Calculated properties

At the r2SCAN meta-GGA level, the (10-11) surface of Zr2PbC in P63/mmc (ending in Pb over Zr and C) shows an E_vac − EF of 3.73 eV.

At the r2SCAN meta-GGA level, a (211)-oriented Fe5Al8 surface in I-43m (outermost layer half a layer of Al, subsurface FeAl) shows an E_vac − EF of 4.22 eV.

At the r2SCAN meta-GGA level, a (110)-oriented marcasite-type CoSe2 surface (outermost layer half a layer of Se, subsurface Se and 2 Co) shows an E_vac − EF of 5.27 eV.

At the r2SCAN meta-GGA level, a (10-11)-oriented KCu4As2 surface in R-3m (outermost layer half a layer of As, subsurface Cu) shows an E_vac − EF of 3.51 eV.

According to r2SCAN meta-GGA, a (20-1)-oriented Sc8C2N3 surface in C2/m (outermost layer Sc4N2, subsurface Sc4C2N) has an E_vac − EF of 2.72 eV.

According to r²SCAN+rVV10, a (101)-oriented YZrSb surface in I4/mmm (outermost layer Y, subsurface Zr) has an E_vac − EF of 3.43 eV.

At the r2SCAN meta-GGA level, a (10-10)-oriented Zr6MnSe2 surface in P-62m (outermost layer Zr, subsurface Se, Zr and Zr2Mn) shows an E_vac − EF of 3.38 eV.

At the r2SCAN meta-GGA level, a (110)-oriented L12 LiAl3 surface (outermost layer LiAl, subsurface 2 Al) shows an E_vac − EF of 3.78 eV.

According to r²SCAN+rVV10, a (010)-oriented BiHgN surface in P-1 (outermost layer half a layer of N, subsurface Bi2Hg) has an E_vac − EF of 3.70 eV.

At the r²SCAN+rVV10 level, a (103)-oriented Sr7Bi3O2 surface in I4/mmm (outermost layer Bi, subsurface Sr) shows an E_vac − EF of 2.60 eV.

According to r2SCAN meta-GGA, a (101)-oriented BaZn2Al2 surface in I4/mmm (outermost layer Zn, subsurface Al) has an E_vac − EF of 3.91 eV.

According to r2SCAN meta-GGA, the (100) surface of La5Tl3 in I4/mcm (ending in La over Tl) has an E_vac − EF of 3.20 eV.

According to r²SCAN+rVV10, the (001) surface of CaSb2 in P21/m (ending in Sb over Sb) has an E_vac − EF of 4.99 eV.

At the r2SCAN meta-GGA level, a (110)-oriented ZrRh3B surface in Pm-3m (outermost layer ZrRhB, subsurface 2 Rh) shows an E_vac − EF of 4.10 eV.

At the r2SCAN meta-GGA level, a (001)-oriented RuZn3 surface in I4/mmm (outermost layer 2 Zn, subsurface Zn) shows an E_vac − EF of 4.74 eV.

According to r2SCAN meta-GGA, a (110)-oriented Sr6Pt(CN2)2N3 surface in P21212 (outermost layer 2 Sr, subsurface N, C, Sr, N, 2 N, N, Sr, C, N, 2 Sr, Sr, N, Sr, N and N) has an E_vac − EF of 2.46 eV.

At the r2SCAN meta-GGA level, a (100)-oriented Hf2CuSb3 surface in P-4m2 (outermost layer half a layer of HfSb2, subsurface HfCuSb) shows an E_vac − EF of 4.42 eV.

According to r2SCAN meta-GGA, the (100) surface of ScAu3 in Pmmn (ending in ScAu3 over ScAu3) has an E_vac − EF of 4.43 eV.

According to r2SCAN meta-GGA, a (001)-oriented CoIn3 surface in P42/mnm (outermost layer In, subsurface CoIn) has an E_vac − EF of 4.37 eV.

At the r2SCAN meta-GGA level, a (210)-oriented NbPdSi surface in Pnma (outermost layer Si, subsurface Nb) shows an E_vac − EF of 4.66 eV.

According to r2SCAN meta-GGA, a (010)-oriented Eu3Pd4As4 surface in Pmmm (outermost layer Eu2PdAs2, subsurface EuPd3As2) has an E_vac − EF of 3.56 eV.

At the r2SCAN meta-GGA level, a (111)-oriented gamma′-Fe3PtN surface (outermost layer N, subsurface Fe3Pt) shows an E_vac − EF of 5.71 eV.

At the r2SCAN meta-GGA level, a (001)-oriented Zr2TiInN surface in P4/mmm (outermost layer Zr2N, subsurface TiIn) shows an E_vac − EF of 3.38 eV.

According to r2SCAN meta-GGA, a (10-11)-oriented Zr6InSn surface in P-6m2 (outermost layer 2 Zr, subsurface 2 Zr and ZrIn) has an E_vac − EF of 3.50 eV.